Compound & System & Functional & Mean electronic dielectric constant ε∞ & Long-wavelength index of refraction (isotropic average) & Birefringence Δn (ne − no) & expt. \\
\hline
beta-SiC & +2% biaxial strain in the (111) plane, other dimensions held & DFT (LDA) & 7.095 & 2.664 & -0.032 & unstrained SiC (3C, F-43m): electronic permittivity 6.52 (300 K); unstrained SiC (3C, zincblende, F-43m): refractive index 2.7 (298 K); unstrained SiC (α (4H or 6H)): size of the birefringence 0.043 (single crystal, at 589 nm) \\